Task: estimate the RPBE result for the (0001) surface of Cu2HfP2 (P-3m1) (18.2 Å film) (remark: doubtful: it includes the strain energy of another functional's geometry).
Answer: surface energy 0.62 J m⁻²

Q: What does DFT-PBEsol give for a (010)-oriented monoclinic Mn2CoNiP2 surface (P2_1/m) (3.4 Å slab)?
A: The surface energy is 2.26 J m⁻².

Q: What does DFT (LDA) give for a (110)-oriented orthorhombic BaFe2S3 surface (Cmcm) (6.6 Å slab) (remark: doubtful: it includes the strain energy of another functional's geometry)?
A: The surface energy is 0.56 J m⁻².

Task: estimate the DFT-r2SCAN result for a (100)-oriented orthorhombic PdSeS surface (Pca2_1) (11.6 Å slab) (remark: doubtful: it includes the strain energy of another functional's geometry).
Answer: surface energy 0.64 J m⁻²